Calculated properties

r2SCAN+rVV10 shifted to the HSE06 gap run on C₇H₁₁LaN₁₀O₆ in I2₁2₁2₁, No. 24 finished: direct-transition absorption onset at α = 1 × 10⁴ cm⁻¹ = 4.79 eV, computed absorption edge offset above Eg = 0.09 eV, direct-transition absorption onset at α = 10 × 10⁴ cm⁻¹ = 4.86 eV, linear absorption coefficient (direct transitions, 589 nm) = 0.00 per μm, maximum theoretical PV efficiency for a 0.5-micrometer-thick absorber (direct absorption only) = 0.0 %
r2SCAN shifted to the HSE06 gap+SOC run on RbAgBiF₅ in C2/c, No. 15 finished: direct-transition absorption onset at α = 1 × 10⁴ cm⁻¹ = 4.37 eV, computed absorption edge offset above Eg = 0.17 eV, direct-transition absorption onset at α = 10 × 10⁴ cm⁻¹ = 4.70 eV, linear absorption coefficient (direct transitions, 589 nm) = 0.00 per μm, maximum theoretical PV efficiency for a 0.5-micrometer-thick absorber (direct absorption only) = 0.0 %